When PbGa₂O₄ (Cc) (under biaxial strain of +1.5% in the (001) plane, other dimensions fixed) is calculated with PBE0@PBE, the theoretical band gap is 5.44 eV. We ran DFT-PBE on Hf2ZrNbO8 (Pmm2) (-0.75% uniaxial strain along [100]) and found that its volume is 11.2 Å³/atom. We ran DFT-PBEsol on AlScInN₃ (C2/m) (C2 ordering, 57% unlike pairs) and found that its density is 5.903 g/cm³, its mean distance to the nearest neighbour is 2.136 Å, its lattice constant a is 5.425 Å, its lattice constant b is 9.261 Å, its lattice constant c is 5.441 Å and its β of the conventional cell is 109.7 °. When LaB12Pb (P4/mmm) is calculated with revTPSS, the density of states within about 0.4 eV of the Fermi level is 0.090 states/eV per atom. When ZnCo₂Ge (Fm3̄m) is calculated with vdW-DF-cx, the net moment is 0.03 μB/atom. We ran PBE+D3(BJ) on BiSbTe3 (R3m) (-4.5% uniaxial strain along [11-20], other dimensions held) and found that its energy relative to the unstrained cell is 18.71 meV/atom and its uniaxial stress, positive in tension is -4.043 GPa. We ran vdW-DF-C09 on InScO₃ (Pm3̄m) (remark: doubtful: it includes the strain energy of another functional's geometry) and found that its energy of formation is -2.10 eV/atom. When KBa4Sb3O (I4/mcm) (-0.75% biaxial strain in the (010) plane) is calculated with DFT-r2SCAN, the volume is 36.4 Å³/atom. When WMo (Cmme) (+2% biaxial strain in the (100) plane) is calculated with DFT-r2SCAN (remark: doubtful), the energy relative to the unstrained cell is 20.25 meV/atom. We ran PET-MAD-S 1.6 (machine-learned potential) on Pb3SiGe4 (P-43m) (on the lattice of Sn3SiGe4) and found that its shear modulus (Hill average) is 21.85 GPa, its Young's modulus (Hill average) is 59.43 GPa, its elastic constant C11 is 91.20 GPa, its elastic constant C12 is 60.65 GPa and its elastic constant C44 is 27.77 GPa. We ran GW (G0W0@PBE) on AlTaO₄ (I4̄m2) (-3% biaxial strain parallel to (001)) and found that its theoretical smallest direct gap is 4.045 eV. We ran optB88-vdW on CaPbTe₂ (P4/mmm) (+2.4% biaxial strain parallel to (001)) and found that its theoretical band gap is 1.01 eV. When ordered Hf₀.₂₅Ti₀.₇₅O₂ (Cm) (under 5 GPa pressure) is calculated with GFN1-xTB (tight binding), the mean electron mass is 1.91 m_e. When ordered CdS₀.₆Se₀.₄ (R3m) is calculated with PBEsol+D3, the energy of formation is -0.63 eV/atom. When tetragonal YOCl (+3% biaxial strain parallel to (001)) is calculated with GW (G0W0@PBEsol), the theoretical band gap is 6.93 eV. When HgZnSSe (R3m) is calculated with DFT-PBE, the energy of formation is -0.43 eV/atom.